{"compound": "Li2Pb3NpS6", "space_group": "C2/m", "method": "r2SCAN shifted to the HSE06 gap", "refractive index at 589 nm in a direction 4° from the a axis": 2.95, "RI at 589 nm (vibration direction 9° from b)": 3.00, "index of refraction at 589 nm almost perpendicular to the ab-plane": 3.17}
{"compound": "orthorhombic SrCaPt₂Ga₄", "space_group": "Amm2", "method": "DFT-r2SCAN", "reflectivity (450 nm) [%]": 47, "reflectivity (550 nm) [%]": 56, "reflectivity (633 nm) [%]": 58, "reflectivity (650 nm) [%]": 59}
{"compound": "monoclinic LaTa₃O₉", "space_group": "P2₁/m", "method": "DFT-r2SCAN", "C11 [GPa]": 256, "C12 [GPa]": 57.8, "C13 [GPa]": 115, "C22 [GPa]": 367, "C23 [GPa]": 34.5, "C33 [GPa]": 220}
{"compound": "tetragonal Sc₅InGe₂", "space_group": "I4/mcm", "method": "DFT-r2SCAN", "electronic DOS at the Fermi energy [per eV per atom]": 0.50}
{"compound": "cubic NbPtCu₄", "space_group": "F4̄3m", "method": "DFT-r2SCAN", "interband contribution to ε2 at 3 eV": 24, "interband contribution to ε2 at 5 eV": 8.0}
{"compound": "orthorhombic Ca₃SbAs", "space_group": "Cmce", "method": "r2SCAN+rVV10", "effective mass of electrons along the crystallographic a axis [mₑ]": 0.15, "c-axis electron effective mass [mₑ]": 0.27, "effective electron mass in the b direction [mₑ]": 0.33}
{"compound": "tetragonal La₂RhPt₃Si₄", "space_group": "P4̄m2", "method": "DFT-r2SCAN", "theoretical band gap [eV]": 0.00}
{"compound": "orthorhombic Ca₂Cu", "space_group": "Pnma", "method": "r2SCAN+rVV10", "shear modulus μ [GPa]": 12.4, "Young's modulus [GPa]": 32.1, "Poisson's ratio": 0.29, "theoretical density [g/cm³]": 2.64, "bulk modulus (K) [GPa]": 25.4, "universal anisotropy index A^U": 0.30}